First-principles data

* HfZr3CN3 in P3m1: PBEsol bulk modulus 255 GPa
* Ba2SeH2 in P-3m1: LDA bulk modulus 37 GPa
* CdPtSn2O6 in Cmmm, -1.5% uniaxial strain along [001]: PBEsol (remark: without LO-TO splitting) top optical phonon 707 cm-1
* K4H3F in I4/mmm: r²SCAN (remark: without LO-TO splitting) top optical phonon 655 cm-1
* CdMg2Te3 in Imm2: r²SCAN static permittivity 8.2
* BeCuP in F-43m: AM05 hole mass (harmonic mean over directions) 0.255 m_e
* Ba2MgAu in P3m1: r²SCAN phonon-limited resistivity at 300 K 87.1 μΩ cm
* SrMn2Sb2 in P-3m1, biaxially strained by +1% in the (0001) plane: PBEsol (remark: not the ground state) strain normal to the (0001) plane -0.706 %
* Cu2CdGeSeS3 in P1: r²SCAN energy of formation -0.49 eV/atom
* Na2HgSiSe4 in I-42m: r2SCAN+D3(BJ)-ATM volume 27.7 Å³/atom
* ZrV2S3Se3 in P3m1: rMS-RPBEl density of states within about 0.2 eV of the Fermi level 0.365 states/eV per atom, spin polarisation near the Fermi level 79.09 %, largest spin moment on one atom 1.344 μB
* RbKLi2Se2 in P4mm: r2SCAN+D3(BJ) hole mass (harmonic mean over directions) 0.973 m_e
* V2Ru3Zn in P4/mmm: HSE06 computed band gap 0.00 eV
* Mg2Cd2BeSe5 in Imm2: HSE06 computed smallest direct gap 2.432 eV, hole mass (harmonic mean over directions) 0.649 m_e, shear modulus (Hill average) 20.43 GPa, Young's modulus (Hill average) 54.26 GPa, Poisson's ratio (Hill average) 0.328, longitudinal speed of sound in a polycrystal 4.233 km/s
* bcc vanadium metal: PBEsol density of states within about 0.4 eV of the Fermi level 1.637 states/eV per atom, highest zone-centre vibration of the computed cell 268.2 cm⁻¹
* TaNbWMo in I4/mmm: PBEsol density of states within about 0.4 eV of the Fermi level 0.697 states/eV per atom, shear modulus (Hill average) 90.86 GPa, Young's modulus (Hill average) 243.0 GPa, highest zone-centre vibration of the computed cell 249.7 cm⁻¹, energy of mixing from Ta2WMo and Nb2WMo in the P4/mmm structure -0.604 meV/atom, Poisson's ratio (Hill average) 0.337; vs observed: TaNbWMo (Im-3m): Young's modulus 220 GPa (296 K, from compression stress-strain curve, compression test)